Calculated properties

Compound; Symmetry; Case; Functional; Remark; Ionization potential (IP) [eV]; experiment
orthorhombic tridymite (silicon dioxide); C2221, no. 20; (110) facet, 4.4 Å thick layer; PBE; -; 8.3; SiO2 (amorphous): ionisation energy = 9.4 eV
cubic lead difluoride (PbF2); Fm-3m, no. 225; (111) facet, 13.6 Å thick layer; PBEsol; -; 6.6; -
trigonal ordered In0.5Ga0.5Sb(11-20) surface; P3m1, no. 156; 4.5 Å thick layer; PBEsol; -; 5.1; -
rhombohedral CdPbTe2(11-20) surface; R-3m, no. 166; 8.8 Å thick layer; LDA; -; 4.9; -
anticotunnite disodium sulfide(010) surface; -; 6.5 Å thick layer; PBE; -; 4.1; -
B2 cesium chloride(110) surface; -; 14.1 Å thick layer; r²SCAN; -; 5.7; CsCl (Pm-3m): ionisation energy = 7.71 eV (photoelectric threshold)
orthorhombic ordered Sn0.5Ge0.5S; Pmc21, no. 26; two-dimensional crystal, N = 4 layers; HSE06@PBE; doubtful; 4.0; -
LaSi2TaO8; I-4m2; (100) surface, 3.4 Å film; PBE; -; 6.7; -